First-principles data

Si2H6/β-Ga2O3(010) adsorption system, bare surface, intact molecule, surface coverage 0.73 nm^-2
functional: r²SCAN+rVV10
remark: the surface is metastable, as it has a lower form; at best metastable, as a reacted form is lower in r2SCAN+rVV10
substrate deformation energy E_def,sub: 0.17 eV
adsorbate preparation energy: 0.15 eV
adsorbate-surface interaction energy E_int at the adsorbed geometry: -1.40 eV
Ec^nl contribution to E_ads: -0.31 eV

Ti(NMe2)4 adsorbed on β-Si3N4(0001) with 6.0 OH and 6.0 NH per nm², coverage 0.67 per nm², intact
functional: r²SCAN+rVV10
remark: the surface is metastable, as it has a lower form; at best metastable, as a reacted form is lower in r2SCAN+rVV10
substrate deformation energy E_def,sub: 0.44 eV
adsorbate preparation energy: 0.22 eV
adsorbate-surface interaction energy E_int at the adsorbed geometry: -1.61 eV
Ec^nl contribution to E_ads: -0.57 eV

CO adsorbed on bare RuAl(110), coverage 1.00 per nm², intact
functional: r²SCAN+rVV10
substrate deformation energy E_def,sub: 0.08 eV
adsorbate preparation energy: 0.04 eV
adsorbate-surface interaction energy E_int at the adsorbed geometry: -2.53 eV
Ec^nl contribution to E_ads: -0.13 eV
adsorption ΔZPE: 0.07 eV
largest harmonic wavenumber of the adsorbed species: 2004 1/cm

atomic Cl on the bare (110) face of rutile GeO2, coverage of 0.93 nm⁻²
functional: r²SCAN+rVV10
substrate deformation energy E_def,sub: 0.91 eV
adsorbate-surface interaction energy E_int at the adsorbed geometry: -2.12 eV
Ec^nl contribution to E_ads: -0.19 eV
adsorption ΔZPE: 0.03 eV
largest harmonic wavenumber of the adsorbed species: 286 1/cm

N2H4/hydroxylated bixbyite Y2O3(111), bridging OH density 3.1 nm⁻², intact molecule, surface coverage 0.52 nm^-2
functional: r²SCAN+rVV10
substrate deformation energy E_def,sub: 0.25 eV
adsorbate preparation energy: 0.06 eV
adsorbate-surface interaction energy E_int at the adsorbed geometry: -1.59 eV
Ec^nl contribution to E_ads: -0.21 eV
adsorption ΔZPE: 0.08 eV
largest harmonic wavenumber of the adsorbed species: 3516 1/cm

adsorbed SiH4 on a fluorinated wz-ZnO (10-10) surface carrying 11.9 F atoms per nm², intact molecule, surface coverage 0.75 nm^-2
functional: r²SCAN+rVV10
remark: the surface is metastable, as it has a lower form
substrate deformation energy E_def,sub: 0.11 eV
adsorbate preparation energy: 0.03 eV
adsorbate-surface interaction energy E_int at the adsorbed geometry: -0.51 eV
Ec^nl contribution to E_ads: -0.19 eV
adsorption ΔZPE: 0.06 eV
largest harmonic wavenumber of the adsorbed species: 2279 1/cm

SiHMe3 adsorbed on bare Si(100), with buckled dimers (p(2×2)), intact molecule, surface coverage 0.85 nm^-2
functional: r²SCAN+rVV10
substrate deformation energy E_def,sub: 0.11 eV
adsorbate preparation energy: 0.18 eV
adsorbate-surface interaction energy E_int at the adsorbed geometry: -1.18 eV
Ec^nl contribution to E_ads: -0.29 eV

Si2Cl6 adsorbed on a bare NiAl(110) slab, intact molecule, surface coverage 1.08 nm^-2
functional: r²SCAN+rVV10
remark: at best metastable, as a reacted form is lower in r2SCAN+rVV10
substrate deformation energy E_def,sub: 0.00 eV
adsorbate preparation energy: 0.07 eV
adsorbate-surface interaction energy E_int at the adsorbed geometry: -0.54 eV
Ec^nl contribution to E_ads: -0.43 eV

RuO4 on an otherwise clean W(110) surface, intact molecule, surface coverage 0.88 nm^-2
functional: r²SCAN+rVV10
remark: partly dissociated, with a bond stretched by over 18%; at best metastable, as a reacted form is lower in r2SCAN+rVV10
substrate deformation energy E_def,sub: 0.28 eV
adsorbate preparation energy: 8.52 eV
adsorbate-surface interaction energy E_int at the adsorbed geometry: -17.00 eV
Ec^nl contribution to E_ads: -0.54 eV
adsorption ΔZPE: -0.02 eV
largest harmonic wavenumber of the adsorbed species: 977 1/cm

HBr adsorbed on bare Al(111), coverage 0.91 per nm², intact
functional: r²SCAN+rVV10
remark: at best metastable, as a reacted form is lower in r2SCAN+rVV10
substrate deformation energy E_def,sub: -0.01 eV
adsorbate preparation energy: 0.02 eV
adsorbate-surface interaction energy E_int at the adsorbed geometry: -0.24 eV
Ec^nl contribution to E_ads: -0.10 eV
adsorption ΔZPE: -0.01 eV
largest harmonic wavenumber of the adsorbed species: 2164 1/cm

C2H4 on an otherwise clean Cu(111) surface, intact molecule, surface coverage 1.14 nm^-2
functional: r²SCAN+rVV10
substrate deformation energy E_def,sub: 0.09 eV
adsorbate preparation energy: 0.20 eV
adsorbate-surface interaction energy E_int at the adsorbed geometry: -0.92 eV
Ec^nl contribution to E_ads: -0.26 eV
adsorption ΔZPE: 0.03 eV
largest harmonic wavenumber of the adsorbed species: 3201 1/cm

CF2 adsorbate on a substrate-free WS2 monolayer, intact molecule, surface coverage 0.72 nm^-2
functional: r²SCAN+rVV10
substrate deformation energy E_def,sub: 0.00 eV
adsorbate preparation energy: 0.00 eV
adsorbate-surface interaction energy E_int at the adsorbed geometry: -0.18 eV
Ec^nl contribution to E_ads: -0.12 eV
adsorption ΔZPE: 0.02 eV
largest harmonic wavenumber of the adsorbed species: 1194 1/cm

AlMe3 adsorbed on GaAs(110), with one OH on each top Ga and one H on each top As, intact molecule, surface coverage 0.74 nm^-2
functional: r²SCAN+rVV10
remark: the surface is metastable, as it has a lower form; at best metastable, as a reacted form is lower in r2SCAN+rVV10
substrate deformation energy E_def,sub: 0.25 eV
adsorbate preparation energy: 0.36 eV
adsorbate-surface interaction energy E_int at the adsorbed geometry: -2.20 eV
Ec^nl contribution to E_ads: -0.31 eV

B2H6 on a (2×2)-O overlayer at fcc hollows on Ir(111), θ_O = 1/4 ML, intact molecule, surface coverage 0.98 nm^-2
functional: r²SCAN+rVV10
remark: at best metastable, as a reacted form is lower in r2SCAN+rVV10
substrate deformation energy E_def,sub: 0.00 eV
adsorbate preparation energy: 0.00 eV
adsorbate-surface interaction energy E_int at the adsorbed geometry: -0.35 eV
Ec^nl contribution to E_ads: -0.26 eV

atomic Cl adsorbed on zinc-blende ZnS(110), with one H2S for each top Zn, a third of them split into SH and H, coverage of 0.82 nm⁻²
functional: r²SCAN+rVV10
remark: the surface is metastable, as it has a lower form; at best metastable, as a reacted form is lower in r2SCAN+rVV10
substrate deformation energy E_def,sub: 0.22 eV
adsorbate-surface interaction energy E_int at the adsorbed geometry: -1.59 eV
Ec^nl contribution to E_ads: -0.12 eV
adsorption ΔZPE: 0.02 eV
largest harmonic wavenumber of the adsorbed species: 168 1/cm

SiH2(NHtBu)2 adsorbed on amorphous SiO2 with 4.1 Si-CH3 per nm², coverage 0.69 per nm², intact
functional: r²SCAN+rVV10
remark: one small patch, and a learned potential made the glass
substrate deformation energy E_def,sub: 0.01 eV
adsorbate preparation energy: 0.03 eV
adsorbate-surface interaction energy E_int at the adsorbed geometry: -0.68 eV
Ec^nl contribution to E_ads: -0.45 eV

fluorine adatom on chlorine-terminated germanium (100)-(2×1) with one chlorine atom on each dimer atom, coverage of 0.78 nm⁻²
functional: r²SCAN+rVV10
remark: a bond of the surface opens
substrate deformation energy E_def,sub: 1.77 eV
adsorbate-surface interaction energy E_int at the adsorbed geometry: -5.08 eV
Ec^nl contribution to E_ads: -0.10 eV
adsorption ΔZPE: 0.05 eV
largest harmonic wavenumber of the adsorbed species: 609 1/cm

trisilylamine adsorbed on bare CoSi2(111), ending in a Si-Co-Si trilayer, intact molecule, surface coverage 0.91 nm^-2
functional: r²SCAN+rVV10
remark: at best metastable, as a reacted form is lower in r2SCAN+rVV10
substrate deformation energy E_def,sub: 0.09 eV
adsorbate preparation energy: 0.58 eV
adsorbate-surface interaction energy E_int at the adsorbed geometry: -1.27 eV
Ec^nl contribution to E_ads: -0.53 eV

trisilylamine adsorbed on amorphous Al2O3 with 7.2 F per nm², intact molecule, surface coverage 0.90 nm^-2
functional: r²SCAN+rVV10
remark: one small patch, and a learned potential made the glass; the surface is metastable, as it has a lower form
substrate deformation energy E_def,sub: 0.67 eV
adsorbate preparation energy: 0.55 eV
adsorbate-surface interaction energy E_int at the adsorbed geometry: -2.45 eV
Ec^nl contribution to E_ads: -0.43 eV

adsorbed AlCl3 on clean anatase-TiO2(001), intact molecule, surface coverage 0.78 nm^-2
functional: r²SCAN+rVV10
remark: partly dissociated, with a bond stretched by over 18%; the real surface's reconstruction is left out; a bond of the surface opens
substrate deformation energy E_def,sub: 2.82 eV
adsorbate preparation energy: 3.86 eV
adsorbate-surface interaction energy E_int at the adsorbed geometry: -11.17 eV
Ec^nl contribution to E_ads: -0.32 eV
adsorption ΔZPE: 0.04 eV
largest harmonic wavenumber of the adsorbed species: 563 1/cm

SiMe3Cl adsorbed on bare Co(0001), coverage 1.19 per nm², intact
functional: r²SCAN+rVV10
remark: at best metastable, as a reacted form is lower in r2SCAN+rVV10
substrate deformation energy E_def,sub: 0.05 eV
adsorbate preparation energy: 0.04 eV
adsorbate-surface interaction energy E_int at the adsorbed geometry: -0.73 eV
Ec^nl contribution to E_ads: -0.43 eV

AlCl3 on the clean W-terminated WC(0001) surface, intact molecule, surface coverage 1.14 nm^-2
functional: r²SCAN+rVV10
remark: at best metastable, as a reacted form is lower in r2SCAN+rVV10
substrate deformation energy E_def,sub: 0.15 eV
adsorbate preparation energy: 0.72 eV
adsorbate-surface interaction energy E_int at the adsorbed geometry: -3.50 eV
Ec^nl contribution to E_ads: -0.55 eV
adsorption ΔZPE: 0.02 eV
largest harmonic wavenumber of the adsorbed species: 488 1/cm

butanal adsorbed on bare monoclinic WO3(001), intact molecule, surface coverage 0.92 nm^-2
functional: r²SCAN+rVV10
substrate deformation energy E_def,sub: 0.21 eV
adsorbate preparation energy: 0.05 eV
adsorbate-surface interaction energy E_int at the adsorbed geometry: -1.68 eV
Ec^nl contribution to E_ads: -0.35 eV

HBr adsorbed on aminated monoclinic HfO2(001), with 3.8 bridging NH2 and 3.8 bridging OH per nm², coverage 0.95 per nm², intact
functional: r²SCAN+rVV10
remark: the surface is metastable, as it has a lower form; at best metastable, as a reacted form is lower in r2SCAN+rVV10
substrate deformation energy E_def,sub: 0.02 eV
adsorbate preparation energy: 0.00 eV
adsorbate-surface interaction energy E_int at the adsorbed geometry: -0.42 eV
Ec^nl contribution to E_ads: -0.19 eV
adsorption ΔZPE: 0.04 eV
largest harmonic wavenumber of the adsorbed species: 2588 1/cm

SiMe2(NMe2)2 adsorbed on bare C54-TiSi2(001), intact molecule, surface coverage 0.64 nm^-2
functional: r²SCAN+rVV10
remark: the thin slab distorts; the surface is metastable, as it has a lower form
substrate deformation energy E_def,sub: 0.20 eV
adsorbate preparation energy: 0.52 eV
adsorbate-surface interaction energy E_int at the adsorbed geometry: -2.00 eV
Ec^nl contribution to E_ads: -0.68 eV

AlMe3 adsorbed on GaN(10-10), with one F on each top Ga and one H on each top N, intact molecule, surface coverage 1.01 nm^-2
functional: r²SCAN+rVV10
remark: at best metastable, as a reacted form is lower in r2SCAN+rVV10
substrate deformation energy E_def,sub: 0.12 eV
adsorbate preparation energy: 0.25 eV
adsorbate-surface interaction energy E_int at the adsorbed geometry: -1.51 eV
Ec^nl contribution to E_ads: -0.37 eV

EtSH adsorbed on TiN(111), with a full layer of NH in the places of the next N, intact molecule, surface coverage 1.08 nm^-2
functional: r²SCAN+rVV10
remark: an idealized termination
substrate deformation energy E_def,sub: 0.03 eV
adsorbate preparation energy: 0.01 eV
adsorbate-surface interaction energy E_int at the adsorbed geometry: -0.47 eV
Ec^nl contribution to E_ads: -0.27 eV

BF3 on an otherwise clean Ta(110) surface, intact molecule, surface coverage 0.81 nm^-2
functional: r²SCAN+rVV10
substrate deformation energy E_def,sub: 0.23 eV
adsorbate preparation energy: 2.02 eV
adsorbate-surface interaction energy E_int at the adsorbed geometry: -3.34 eV
Ec^nl contribution to E_ads: -0.25 eV
adsorption ΔZPE: -0.02 eV
largest harmonic wavenumber of the adsorbed species: 988 1/cm

MeSH adsorbed on bare Rh(111), coverage 1.01 per nm², intact
functional: r²SCAN+rVV10
remark: at best metastable, as a reacted form is lower in r2SCAN+rVV10
substrate deformation energy E_def,sub: 0.16 eV
adsorbate preparation energy: 0.02 eV
adsorbate-surface interaction energy E_int at the adsorbed geometry: -1.85 eV
Ec^nl contribution to E_ads: -0.35 eV
adsorption ΔZPE: 0.05 eV
largest harmonic wavenumber of the adsorbed species: 3146 1/cm

MoOCl4 on an amorphous Si2N2O substrate functionalized with NH2 (1.7/nm²), OH (3.4/nm²) and NH (3.4/nm²), intact molecule, surface coverage 0.85 nm^-2
functional: r²SCAN+rVV10
remark: the gap nearly closes, so it's sensitive to the cell and method; one small patch, and a learned potential made the glass; the surface is metastable, as it has a lower form
substrate deformation energy E_def,sub: 0.14 eV
adsorbate preparation energy: 0.21 eV
adsorbate-surface interaction energy E_int at the adsorbed geometry: -1.49 eV
Ec^nl contribution to E_ads: -0.49 eV
adsorption ΔZPE: 0.02 eV
largest harmonic wavenumber of the adsorbed species: 1047 1/cm

MoF6 adsorbed on bare Cu2O(111), coverage 0.81 per nm², intact
functional: r²SCAN+rVV10
remark: partly dissociated, with a bond stretched by over 18%; the gap nearly closes, so it's sensitive to the cell and method; distant slab atoms move, so it may depend on the cell's size; the surface is metastable, as it has a lower form
substrate deformation energy E_def,sub: 1.26 eV
adsorbate preparation energy: 5.59 eV
adsorbate-surface interaction energy E_int at the adsorbed geometry: -9.13 eV
Ec^nl contribution to E_ads: -0.40 eV

MeSH adsorbed on bare Ru(0001), intact molecule, surface coverage 0.99 nm^-2
functional: r²SCAN+rVV10
remark: at best metastable, as a reacted form is lower in r2SCAN+rVV10
substrate deformation energy E_def,sub: 0.12 eV
adsorbate preparation energy: 0.02 eV
adsorbate-surface interaction energy E_int at the adsorbed geometry: -1.94 eV
Ec^nl contribution to E_ads: -0.36 eV
adsorption ΔZPE: 0.05 eV
largest harmonic wavenumber of the adsorbed species: 3142 1/cm